Simulation summary

amorphous InGaZnO_x (In/Ga/Zn molar ratio 2/1/1), In atom (bonded to 5 O; to 4 O without the defect; 2.91 Å from the defect) at an O vacancy holding two H (charge +2; as one H on metal and a hydroxyl; the missing O was bonded to 3 In and 1 Zn; nearest metals Zn at 1.8 Å, In at 2.1 Å, In at 2.4 Å, In at 2.4 Å and Ga at 3.8 Å) by HSE06 on r2SCAN geometries (remark: such values missed their lab check, which had only other elements; a learned potential made the glass) => ¹¹⁵In nuclear quadrupole coupling constant (C_Q) 320 MHz
gaseous NbMe2, name: dimethylniobium by ωB97X-D3(BJ) => Hirshfeld charge of the niobium atom 0.47 e, net charge on each methyl ligand from Hirshfeld population analysis -0.23 e, Hirshfeld N<sub>α</sub> − N<sub>β</sub> for the Nb atom 2.88, Hirshfeld spin density on each methyl ligand 0.06
low-density amorphous InGaZnO<sub>4</sub> (5.24 g/cm³), O atom (bonded to 2 In and 1 Zn; 4.00 Å from the defect) at an O vacancy holding two H (charge +2; as one H on metal and a hydroxyl; the missing O was bonded to 2 Ga and 1 Zn; nearest metals Ga at 1.8 Å, Zn at 2.0 Å, Ga at 2.7 Å, Zn at 3.1 Å and Zn at 3.6 Å) by r2SCAN (remark: such values missed their lab check; a learned potential made the glass) => ¹⁷O quadrupole coupling constant (C_Q) -2.93 MHz, asymmetry parameter of the nuclear quadrupole interaction 0.86
clean Ru(0001) surface, Al atom (bonded to 2 C, and to 3 Ru of the surface) of intact adsorbed AlHMe2, coverage 0.99 × 10¹⁴ cm⁻² by r2SCAN+rVV10 (remark: at best metastable, as a reacted form is lower) => internuclear distance of the aluminum-carbon bond 1.99 Å, smallest r(Al–Ru) to a substrate atom 2.47 Å, maximum bond length r<sub>max</sub>(Al–Ru_surf) 2.52 Å, Δz above the uppermost heavy atom of the adsorbate-free surface 1.9 Å
a-Ta<sub>2</sub>O<sub>5</sub> slab with 4.7 surface OH per nm², reaction O-H* + MoO2Cl2 → O-MoO2Cl* + HCl at a full inhibitor layer of ethanol (bound by EtOH + OH* → C2H5O* + H2O; 4.7 per nm²), less one molecule per cell,, 1.27 nm² of surface per supercell by r2SCAN+rVV10 (remark: not checked against measurements; one patch of a glass that a learned potential made; the slab has a lower form) => ΔE, separated reactants → separated products -0.04 eV
reaction CH<sub>2</sub>CH(CH)O* + O* → CH<sub>2</sub>CH(C)O* + OH* on the Mo(111) surface by harmonic transition-state theory on optB88-vdW//rev-vdW-DF2 (remark: the same calculation in rev-vdW-DF2 missed its lab check on barriers) => log10(k<sub>f</sub>/s⁻¹) at 200 °C, per site at unit coverages 1.7, log10(k<sub>f</sub>/s⁻¹) at 300 °C, per site at unit coverages 3.7, log10(k<sub>f</sub>/s⁻¹) at 400 °C, per site at unit coverages 5.1, base-10 logarithm of the per-site reverse rate constant in s⁻¹ at 300 °C and unit coverages 3.1
elementary step Al(CH<sub>3</sub>CH(CH<sub>2</sub>)CH<sub>3</sub>)2F* → Al(CH<sub>3</sub>CH(CH<sub>2</sub>)CH<sub>3</sub>)2* + F* over the Al-terminated (110) surface of γ-TiAl by harmonic transition-state theory on rev-vdW-DF2 (remark: this method missed its lab check on barriers) => lg(k<sub>fwd</sub>/s⁻¹) at 200 °C 7.0, lg(k<sub>fwd</sub>/s⁻¹) at 300 °C 8.1, lg(k<sub>fwd</sub>/s⁻¹) at 400 °C 8.9, base-10 logarithm of the per-site reverse rate constant in s⁻¹ at 300 °C and unit coverages 11.2, log10 of the reaction probability per gas-surface collision at 300 °C 0.0
gas-phase dissociation SiH3Et → SiH2Et + H by CCSD(T)//ωB97X-D3(BJ) (remark: not checked against measurements) => bond dissociation energy (BDE) at 0 K 3.93 eV
tetragonal dizirconium silicide (space group I4/mcm), zirconium-on-silicon-site plus silicon monovacancy pair by r2SCAN (remark: not checked against measurements; a lower path may exist) => pressure derivative of the migration enthalpy, ∂H<sub>m</sub>/∂p, for jumps within the basal plane 17.1 Å^3, Vineyard attempt frequency in the basal plane 120 THz, unstable-mode frequency (magnitude) at the saddle point for a jump in the ab plane 3.8 THz
Al-terminated θ-CuAl2(110) / 1 atomic plane of rock-salt TiN(001) / Al-terminated θ-CuAl2(110) junction, films in order from the bottom, supercell of 5/12/5 surface cells, strained ≤ 2.8% to match, close-packed rows of each film at 16° then 16° to those of the film below by r2SCAN + Landauer transport (remark: this method missed its lab check on sharp joins of pure metals; an idealized interface) => specific resistance (resistance × area) 1.94 fΩ m², mean electron reflectance 63.3 %, areal Landauer conductance 0.3273 ×10¹⁵ S/m²
(10-10) surface of AlN with one NH<sub>2</sub> group bonded to each outermost aluminum and one hydrogen atom to each outermost nitrogen, gain peak (mostly the symmetric N-H stretch of hydrogen-bonded NH2 bonded to Al) in the infrared difference spectrum (after less before, reacting groups only, field normal to the surface, 20 cm-1 line width) of the step N-H* + Hf(NMe2)4 → N-Hf(NMe2)3* + HNMe2, computational cell 0.9 nm² in area by r2SCAN+rVV10 (remark: not checked against measurements; noisy force constants; the product may have lower forms) => IR intensity gain per cell, expressed as a single line of equal peak height 2.5 km/mol
monoclinic HfO2 (space group P21/c), interstitial B, net spin 1 μB at charge +2 and 0 μB at charge +1, in a metastable form at charge +1 by HSE06 (remark: one charge is never the lowest (negative U); such energies were too low in their lab check) => vertical emission energy for radiative capture of an electron by the defect in charge state +2 0.67 eV, vertical absorption energy for exciting an electron from the defect at charge +1 to the conduction band 3.62 eV
amorphous InGaZnO_x (In/Ga/Zn molar ratio 2/1/2), In atom (with a share of the trapped electrons; neighbours O at 2.13, 2.21, 2.24, 2.26 and 2.33 Å; nearest metal In at 2.81 Å; 2.71 Å from the defect) at interstitial H (charge -1; as a hydroxyl; nearest metals Ga at 2.3 Å, In at 2.4 Å, Zn at 2.7 Å, In at 2.7 Å and Zn at 2.8 Å) by HSE06 on r2SCAN geometries (remark: such values missed their lab check, which had only other elements; a learned potential made the glass; it may ionize in a larger cell; metals trap two of the electrons, and in HSE06 such forms are almost never as stable as charge +1) => ¹¹⁵In nuclear quadrupole coupling constant (C_Q) -250 MHz, asymmetry parameter of the nuclear quadrupole interaction 0.85
CCHC(O)CHCC adsorbed on the Rh (211) facet by rev-vdW-DF2 => minimum bond length from adsorbed-species carbon to surface rhodium 1.99 Å, largest C-C bond length inside the adsorbate 1.50 Å, longest C–H bond in the adsorbed species 1.10 Å, intra-adsorbate C–O bond length 1.23 Å
alpha-beryllium oxide, B substitutional on Be, charge +1, atom: Be with 4 O at 1.63 to 1.72 Å, 2.7 Å from the defect by HSE06 ΔSCF on r2SCAN geometries (remark: such values missed their lab check, which had only other elements) => Be 1s core-level binding energy shift from the defect-free crystal 0.82 eV
amorphous In-Zn oxide (In:Zn = 1:2), Zn atom (bonded to 4 O; 3.58 Å from the defect) at interstitial H (charge -1; as a hydroxyl; nearest metals Zn at 2.5 Å, Zn at 2.5 Å, In at 2.5 Å, Zn at 2.6 Å and Zn at 2.8 Å) by LAK on r2SCAN geometries (remark: such values missed their lab check; a learned potential made the glass; metals trap two of the electrons, and in HSE06 such forms are almost never as stable as charge +1) => zinc-67 quadrupolar coupling C_Q 37.7 MHz
wz-GaN with a cation-site Sc concentration of 12.5%, no applied stress, one SQS realization with cell contents Ga<sub>42</sub>Sc<sub>6</sub>N<sub>48</sub> by HSE06 => a 3.227 Å, unit-cell parameter c 5.198 Å
monoclinic HfO<sub>2</sub>, space group P21/c, doped with barium (3.12% of cation sites) and containing 1.56% compensating oxygen vacancies, polar-phase (001) in-plane lattice, ε<sub>∥</sub> = +2%, this phase in its lowest-energy epitaxial orientation, single quasirandom Hf<sub>31</sub>BaO<sub>63</sub> supercell by r2SCAN (remark: not checked against measurements) => shortest pseudocubic lattice parameter 5.134 Å, b<sub>pc</sub> (a<sub>pc</sub> ≤ b<sub>pc</sub> ≤ c<sub>pc</sub>) 5.142 Å, longest pseudocubic lattice constant 5.375 Å
gas-phase dissociative ionization e⁻ + RhCp(CO)(PF3) → RhCp(CO) + PF3⁺ + 2 e⁻ by r2SCAN-D4//ωB97X-D3(BJ) (remark: not checked against measurements; a ground state's spin is unsure) => reaction threshold energy from thermochemistry at 0 K 13.60 eV
tetragonal (P42/nmc) ZrO2 with Y on 6.25% of the cation sites and compensating vacancies on 1.56% of the O sites, clamped to the polar phase's (111) plane at -2% biaxial strain, in its own lowest orientation, one quasi-random Zr30Y2O63 cell by HSE06 on r2SCAN+rVV10 geometries (remark: not checked against measurements) => computed band gap (counting any defect levels) 5.66 eV
dried a-SiO<sub>2</sub> with strained, exposed Si atoms and 1.4 free OH groups per nm², N atom (bonded to 3 Si, and to Si of the surface) of intact adsorbed trisilylamine, coverage 0.69 × 10¹⁴ cm⁻² by r2SCAN+rVV10 (remark: one small patch, and a learned potential made the glass; the surface is metastable, as it has a lower form; at best metastable, as a reacted form is lower) => minimum bond distance r<sub>min</sub>(N–Si) 1.82 Å, d<sub>max</sub>(N–Si) 1.84 Å, adsorbate–surface N–Si bond length 1.90 Å, Δz above the uppermost heavy atom of the adsorbate-free surface 0.3 Å
dissociative electron capture by gaseous TiF(NH<sub>3</sub>) to form the TiF⁻ anion and neutral NH<sub>3</sub> by CCSD(T)//ωB97X-D3(BJ) (remark: not checked against measurements; a ground state's spin is unsure) => reaction threshold energy from thermochemistry at 0 K -0.14 eV
reactant complex (RC) for the insertion reaction TaI<sub>5</sub> + SiH<sub>2</sub> → Ta(SiH<sub>2</sub>I)I<sub>4</sub> in the gas phase, singlet state by ωB97X-D3(BJ) => entropy with respect to the infinitely separated reactants (298 K, 1 bar) -153.3 J/(mol K), internuclear distance R(Ta–H) of the additional bond between the two reactant fragments 1.94 Å, Mayer bond order (MBO) of the additional Ta–H bond linking the reactants 0.40, Hirshfeld partial charge summed over the first reactant's atoms 0.11 e
bare W(110) surface, ordered monolayer of the alkyne C8H6 (R-C≡CH → RCC* + ½ H2, R = phenyl), Γ = 4.04 molecules nm⁻², 2/cell by r2SCAN+rVV10 on rev-vdW-DF2 geometries (remark: not checked against measurements) => SAM formation energy per molecule vs the unfunctionalized surface and gas-phase precursor (negative if exothermic) -4.40 eV, bare-substrate work function 5.02 eV
a-SiCN:H (21 at.% H, Si<sub>46</sub>N<sub>32</sub>C<sub>26</sub>H<sub>28</sub>), one HCl molecule, passing through a ring of 11 Si, 5 C and 6 N at one cell's bottleneck, centered 1.77 Å from the nearest atom of the glass before gas insertion, closest approach H to H 1.42 Å by r2SCAN+rVV10 (remark: the glass is a bond-switching model; for the intact gas, which may also react with the glass) => hop length 4.9 Å, maximum net host-atom displacement Δr<sub>max</sub> for the jump 0.4 Å, single-hop migration barrier from the shallower site (coarser settings) 0.88 eV, migration energy E<sub>m</sub> for that individual jump from its deeper side, computed with coarser settings 1.02 eV
MoO(OH)⁻ formation by electron attachment to gas-phase MoO<sub>2</sub>(OH) with loss of a neutral oxygen atom by r2SCAN-D4//ωB97X-D3(BJ) (remark: not checked against measurements) => reaction threshold energy from thermochemistry at 0 K 5.75 eV
β-Si3N4(0001) with 6.0 NH2 and 6.0 NH per nm², Hf atom (in H7HfIN3Si; bonded to 3 N, and to 4 N of the surface) of the adsorbed product of the step Hf-N-H* + SiH2I2 → Hf-N-SiH2I* + HI (earlier: HfCl4 binds at N-H and loses Cl as HCl, then NH3 replaces the grafted group's Cl with NH2, releasing HCl (three times)), coverage 0.67 per nm² by HSE06 ΔSCF on r2SCAN+rVV10 geometries (remark: its lab check passed, but had no case like this; its calibration, in a metal, may not carry over; the product may have lower forms; less sure for a transition metal in a compound) => Hf 4f7/2 binding energy (referenced to the vacuum level of the adsorbate-free surface, calibrated to one measured line) 19.31 eV
I-doped Cu(100) (one substitutional I in the topmost layer), I shifts off the site during geometry optimization by BEEF-vdW on rescaled rev-vdW-DF2 geometries (remark: the same calculation in rev-vdW-DF2 missed its lab check on pure metals; metastable, as the impurity lies lower away from the site) => substitution energy ΔE<sub>sub</sub> (I source: HI gas minus 0.5 H<sub>2</sub>, Cu sink: solid Cu) -1.20 eV, E<sub>seg</sub> (vs. equivalent site 5.4 Å deep, negative when this site is preferred) -3.48 eV
gas-phase electron-impact dissociative ionization e + BF(OH) → B(OH)⁺ + F + 2e by PBE0-D3(BJ)//ωB97X-D3(BJ) (remark: not checked against measurements) => reaction threshold energy from thermochemistry at 0 K 14.73 eV
the aqueous cleavage of the Si-Si bond of SiH2(OH)-SiH2PH2 (a cluster model of phosphorus-doped silicon) by F⁻, 3 further explicit waters, etchant at 1 mol/L, associative path by ωB97M-V/SMD//B3LYP-D4 (remark: this method missed its lab check) => E<sub>el</sub>(product complex) − E<sub>el</sub>(separated reactants) -123.7 kJ mol⁻¹
monoclinic zirconia (space group P2<sub>1</sub>/c), Al substitutional on Zr, most favourable atomic arrangement for each defect charge by DD-r2SCAN (remark: not checked against measurements) => lowest of the three principal elastic dipole components, charge -1, Fermi level pinned to the VBM (positive = lattice dilation) -15.8 eV, intermediate principal value of the force dipole tensor (elastic dipole, positive for dilation of the crystal) in the -1 charge state, E<sub>F</sub> at the valence band top -4.7 eV, largest elastic dipole eigenvalue at charge -1, Fermi energy at the valence-band maximum (positive if the lattice expands) -1.1 eV
an isolated pair of neutral As and Zr atoms, lowest electronic state found, spin-unrestricted by scalar-relativistic PBE0 (remark: unlike r2SCAN's) => number of spin-up minus spin-down electrons with the atoms 1.6 Å apart 1